Task: estimate the EAM (force field) result for L10 PtPd (P4/mmm).
Answer: energy relative to the ordered R-3m structure 13.94 meV/atom

Q: What does LDA (VWN) give for ordered Ta0.5Nb0.5C (Fd-3m, no. 227) (remark: doubtful: it includes the strain energy of another functional's geometry)?
A: The energy relative to the ordered R-3m structure is 0.008 meV/atom.

Task: estimate the PET-MAD-S 1.6 (machine-learned potential) result for ordered AgCl0.5Br0.5 (Fd-3m, no. 227).
Answer: energy relative to the ordered R-3m structure 0.030 meV/atom

Task: estimate the DFT (LDA) result for L10 NiFe (P4/mmm) (remark: doubtful: it includes the strain energy of another functional's geometry).
Answer: energy relative to the ordered R-3m structure -54.25 meV/atom

Q: What does DFT-PBE give for PbSnS2 (Fd-3m) (remark: doubtful: it includes the strain energy of another functional's geometry)?
A: The energy relative to the ordered R-3m structure is -0.021 meV/atom.

Q: What does PBEsol+D3(BJ) give for BaSrF4 (Fd-3m) (remark: doubtful: it includes the strain energy of another functional's geometry)?
A: The energy relative to the ordered R-3m structure is 0.348 meV/atom.

Task: estimate the DFT-PBEsol result for CoCu (P4/mmm) (remark: doubtful).
Answer: energy relative to the ordered R-3m structure 39.49 meV/atom

Q: What does PET-OMat-S (machine-learned potential) give for L10 AuAg?
A: The energy relative to the ordered R-3m structure is -23.12 meV/atom.